## Rh2Ir7(10-10) surface (P-31m), 8.1 Å film
BEEF-vdW results
remark: doubtful
DOS near EF (about ±0.2 eV): 1.294 states/eV per atom

## Zn5Ti2Si(100) surface (Pbam), 13.7 Å film
DFT-HSE06 results
DOS near EF (about ±0.2 eV): 0.389 states/eV per atom

## ZnNi4(110) surface (I4/m), 11.7 Å film
vdW-DF2 results
DOS near EF (about ±0.2 eV): 1.331 states/eV per atom
spin polarisation of the electronic states near the Fermi level: -62.30 %
largest local magnetic moment (spin contribution): 0.536 Bohr magnetons

## PtIr8 (I4/mmm)
MS-B86bl results
DOS near EF (about ±0.2 eV): 1.001 states/eV per atom

## Au6SrBa2(10-10) surface (P6/mmm), 14.3 Å film
HISS results
DOS near EF (about ±0.2 eV): 0.218 states/eV per atom

## Co3WTi2Ge3(010) surface (Amm2), 10.5 Å film
DFT-PBEsol results
DOS near EF (about ±0.2 eV): 0.890 states/eV per atom
spin polarisation of the electronic states near the Fermi level: -15.60 %
largest local magnetic moment (spin contribution): 0.975 Bohr magnetons

## PtZr2Ge2(100) surface (P4/mbm), 9.8 Å film
BEEF-vdW results
DOS near EF (about ±0.2 eV): 0.670 states/eV per atom

## Ti2ZrTe6 (P-31m)
SCAN+rVV10 results
DOS near EF (about ±0.2 eV): 0.402 states/eV per atom